| formula | system | method | remark | result |
|---|---|---|---|---|
| amorphous InGaZnO4 with 6.9 OH per nm² | C atom (in C7H12NOZr; bonded to 3 H and N; one of 2 alike) of the adsorbed product of the step O-Zr(C5H5)(NMe2)2* + H2O → O-Zr(C5H5)(NMe2)(OH)* + HNMe2 (earlier: ZrCp(NMe2)3 binds at O-H and loses NMe2 as HNMe2), coverage 0.86 per nm² | r2SCAN ΔSCF on r2SCAN+rVV10 geometries | its lab check passed, but had no case like this; one small patch, and a learned potential made the glass; the surface is metastable, as it has a lower form; the product may have lower forms | EB(C 1s) (adsorbate-free surface E_vac = 0, calibrated to one experimental line) 290.29 eV |
| adsorbate-free (100) surface of Si0.5Ge0.5 with p(2×2)-ordered tilted dimers | C atom (bonded to O, and to Si of the surface) of intact adsorbed CO, coverage 0.82 per nm² | PBEsol ΔSCF on r2SCAN+rVV10 geometries | one random arrangement of the alloy; less sure, as electrons probably drifted into a level that the hole pulls down | EB(C 1s) (adsorbate-free surface E_vac = 0, calibrated to one experimental line) 291.38 eV |
| AlN(0001) with 75% F coverage relative to the top-layer Al sites | C atom (bonded to H and 2 C) of intact adsorbed acetylacetone (enol), coverage 1.00 per nm² | HSE06 ΔSCF on r2SCAN+rVV10 geometries | its lab check passed, but had no case like this; the slab has an unscreened polarization field; the slab's own field lowers the top's lines by roughly 0.55 eV against the substrate's; a bond of the surface opens | EB(C 1s) (adsorbate-free surface E_vac = 0, calibrated to one experimental line) 290.93 eV |
| Ta(110) (clean surface) | C atom (in C3H9Si; bonded to 3 H and Si) of reacted SiHMe3 (split into C3H9Si (on Ta) and H (on Ta)), coverage 0.81 per nm² | RPBE ΔSCF on r2SCAN+rVV10 geometries | its lab check passed, but had no case like this; other products may be lower | C 1s binding energy (referenced to the Fermi level, calibrated to one measured line) 283.89 eV |